Calculated properties

HSEsol gives Ti6CuAl (P-6m2) a mean density of states in a window of roughly ±0.4 eV centred on EF of 0.918 states/eV per atom.
OFR2 gives NbVMo6 (Amm2) a mean density of states in a window of roughly ±0.4 eV centred on EF of 0.534 states/eV per atom.
vdW-DF3-opt1 predicts that Ag₂TcI₆ (R3̄) (remark: doubtful: it includes the strain energy of another functional's geometry) has a ΔHf of -0.42 eV per atom.
HSE06 gives a (112̄0) slab of Sc₂InS (R3m) (3.5-Å-thick slab) (remark: doubtful: it includes the strain energy of another functional's geometry) an E_surf of 1.10 J/m2.
LDA predicts that a slab model of the (112̄0) surface of VO (vanadium(II) oxide) (with a thickness of about 9 Å) has a mean density of states in a window of roughly ±0.2 eV centred on EF of 0.779 states/eV per atom, a spin polarisation near the Fermi level of 16.67 % and a largest local spin magnetic moment μ_spin of 0.795 Bohr magnetons.
MACE-MPA-0 (machine-learned potential) predicts that IrAu₂Zn₅ (I4/mmm) has a lowest ω_opt(Γ) (< 0 if imaginary) of 46.89 cm-1.
PBEsol+DMFT predicts that Fe2NiB2 (P4/mbm) has a largest screened d-shell local moment in the paramagnetic phase of 0.797 Bohr magnetons and a maximum instantaneous local moment of a d shell of 1.881 Bohr magnetons.
PBEsol gives a (112̄0) slab of Ca₄Se₃ (R3̄m) (10.3-Å-thick slab) a calculated band gap Eg of 0.00 eV.
PBEsol predicts that HfCuGe₂ (P4/nmm) has an average volume per atom of 15.8 Å^3/atom.
GFN1-xTB (tight binding) predicts that 1T-zirconium(IV) selenide (P3̄m1) (remark: doubtful: it relaxed to a cell whose proportions differ from the given one's by over 8%) has a calculated band gap Eg of 0.02 eV. As measured, it has a band gap of 1.1 eV (1T).
HSE06 predicts that a substitutional gold impurity at the silicon site (site 2 of 5) in 15R-carborundum (R3m) (on 1 of 20 sublattice sites) (remark: doubtful) has a total spin moment per cell of 0.500 Bohr magnetons and a largest local spin magnetic moment μ_spin of 0.106 Bohr magnetons.
LDA gives a (110) slab of IrIn₂ (Fm3̄m) (8.9-Å-thick slab) (remark: doubtful) a mean density of states in a window of roughly ±0.2 eV centred on EF of 0.472 states/eV per atom.
HISS+SOC predicts that a (101̄0) slab of ZrNiAuAl (P3̄m1) (7.4-Å-thick slab) (remark: doubtful: it includes the strain energy of another functional's geometry) has an E_surf of 2.29 J/m2.
PET-MAD-S 1.6 (machine-learned potential) predicts that Ga₂Al₃PAs₄ (Imm2) has an isotropic shear modulus μ (Hill approximation) of 41.29 GPa, a modulus of elasticity (Hill average) of 103.2 GPa, a Poisson's ratio (Voigt–Reuss–Hill average) of 0.250, an empirically estimated Vickers hardness of 6.235 GPa, an aggregate compressional wave velocity VP of 5.502 km s⁻¹ and an aggregate shear-wave velocity VS of 3.177 km s⁻¹.
HSE06 gives a (001) slab of Na₂ThAg₂Se₄ (C2/m) (20.8-Å-thick slab) an E_surf of 0.17 J/m2.
SG4 gives Cs₂Tl₃Cl₅ (C2/m) a calculated minimum direct band gap of 3.180 eV.
MACE-MPA-0 (machine-learned potential) gives a substitutional oxygen impurity at the sulfur site in CaAg₂GaS₄ (I4̄2m) (on 1 of 16 sublattice sites) an energy of substitution of -1.38 eV.
HSE06 predicts that BaPdNiZn (R3m) has a mean density of states in a window of roughly ±0.4 eV centred on EF of 0.363 states/eV per atom.
r2SCAN gives Cu₃Ge (tricopper germanide) (I4/mmm) a ΔHf of 0.04 eV per atom.
EV93 predicts that neutral tungsten on the molybdenum site (next to 6 Se) in WMo₃Se₇Te (Pm) (supercell size: 24 atoms) has a calculated widest DOS gap near the Fermi level EF of 1.014 eV and a calculated E_gap (HOMO-LUMO) of 1.014 eV.
r2SCAN gives a neutral O vacancy (next to 4 Li and 2 Np) in Li4NpO5 (I4/m) (30-atom cell) (remark: doubtful) a calculated widest DOS gap near the Fermi level EF of 0.723 eV.
PBEsol predicts that the (100) surface of LaVNiP2 (I-4m2) (5.7 Å film) has a work function Φ of 3.84 eV.
PBEsol predicts that Ta3Ga2N (P4132) has a ΔHf of -0.63 eV per atom.
r2SCAN gives In₃Au₄Sb₃Bi₂ (Cm) a mean density of states in a window of roughly ±0.4 eV centred on EF of 0.346 states/eV per atom.